Computed values

Bi₂BaF₁₂ (space group P1̄, No. 2) / r2SCAN+rVV10 / layer electron affinity: 7.33 eV / layer thickness between outermost nuclei: 8.24 Å / layer spacing in the crystal: 8.79 Å / shortest contact between layers: 2.73 Å
(110)-oriented AgZrO₅As surface (space group C2/c, No. 15), terminated by Ag (out of AgAs) over O, As (out of AgAs) and O, from the bulk band edges / DFT-HSE06 / ionization energy: 7.29 eV
(100)-oriented double perovskite UMgBa₂O₆ surface, terminated by Ba₂O₂ over MgUO₄, from the bulk band edges / DFT-r2SCAN / ionization energy: 4.37 eV
(001)-oriented RuBiO₅ surface (space group P1, No. 1), terminated by O over 2 O, from the bulk band edges / DFT-HSE06 / ionization energy: 7.92 eV
(310)-oriented Sr₅TeSe₄ surface (space group I4/m, No. 87), terminated by Sr over Sr₃TeSe₄, from the bulk band edges / DFT-HSE06 / electron affinity: 2.12 eV
wurtzite GaP, native P interstitial (Pᵢ) / r2SCAN with HSE06 band edges / transition level above valence band (+1/0): 0.70 eV / transition level below conduction band (+1/0): 1.46 eV / transition level above valence band (0/-1): 1.16 eV / transition level below conduction band (0/-1): 1.00 eV
Sc5TaC4 (space group C2/m), (100) surface, ending in Sc2C over ScTaC2 / DFT-r2SCAN / outer atoms move out from slab middle (Sc): -0.04 Å / outer atoms move out from slab middle (C): -0.06 Å
(100)-oriented kyanite-type Al₂GeO₅ surface (space group P1̄, No. 2), terminated by O (out of AlO₂) over AlO (out of AlO₂) and O, from the bulk band edges / DFT-HSE06 / electron affinity: 3.26 eV
monoclinic ZrO₂, O vacancy (V_{O}), site 4e at 0.43 0.17 0.66 / DD-RSH-CAM (remark: further charges may be stable) / transition level above valence band (+2/+1): 4.34 eV / transition level below conduction band (+2/+1): 1.93 eV / transition level above valence band (+1/0): 4.80 eV / transition level below conduction band (+1/0): 1.47 eV
Ge₀.₈₇₅Fe₀.₁₂₅Se₂ (space group I4̄2d, No. 122), chemically disordered alloy / r2SCAN+rVV10 / mixing energy: 16.9 meV/atom / interaction parameter: 0.464 eV per shared site / net spin moment: 0.00 μB/atom / density: 4.78 g/cm³ / volume above Vegard's law: 0.2 %
CoPt3 (space group Pm-3m), dilute Al solute / DFT-r2SCAN (remark: it replaces Co) / heat of solution at saturation: 0.23 eV / change of volume: 1.0 Å³ per solute atom
(001)-oriented FeTaAs surface (space group Pnma, No. 62), terminated by Fe over As / DFT-r2SCAN / surface energy: 1.54 J/m²